Task: estimate the r²SCAN+rVV10 result for β′-NbRu (111) on rhombohedral SrCN2 (01-12).
Answer: interface dipole potential 1.64 eV